At the PBEsol level, hexagonal titanium iridium germanide Ti3Ir2Ge3 (P-62m) shows a volume per atom of 15.5 Å3/atom.
According to TM, the (100) surface of BiPO4 (Cmcm) (10.5 Å film) has an ionization energy of 7.29 eV.
According to r2SCAN, the neutral P(Ni) defect in tetragonal hafnium nickel phosphide HfNi4P2 (P42/mnm) (cell size N_atoms = 28) has a DOS near E_F (about ±0.4 eV) of 0.552 states/eV per atom.
At the HSE06 level, trigonal BaLa2Co intermetallic (P-3m1) shows an elastic constant C33 of 31.82 GPa, an elastic constant C44 of 5.77 GPa, a Poisson's ratio from the Hill-averaged bulk and shear moduli of 0.319, a polycrystalline longitudinal sound velocity of 2.519 km s⁻¹, a polycrystalline shear wave velocity of 1.300 km s⁻¹ and a θ_D from the mean sound velocity of 129.5 K.
At the rVV10 level, the Hg(Bi) defect in rhombohedral GeBi2Te4 (R-3m) (1 in every 8 substituted) shows a substitution energy of 0.94 eV.
At the r2SCAN level, the neutral V(Y) defect (20-fold site) in rhombohedral Y3Fe8Ni intermetallic (R-3m) (cell size N_atoms = 36) shows an average outward displacement of the defect's nearest neighbors of -0.093 angstrom and a maximum change in position of a host atom of 0.684 angstrom.
According to HSE06, a (0 1 0)-oriented surface of orthorhombic potassium lithium antimonide KLi2Sb (Pmmn) (14.0 Å thick layer) has a computed minimum direct band gap of 1.541 eV.
At the r2SCAN+SOC level, a (10-10)-oriented surface of hexagonal MgLaCu2 intermetallic (P63/mmc) (11.9 Å thick layer) shows a computed bandgap of 0.00 eV.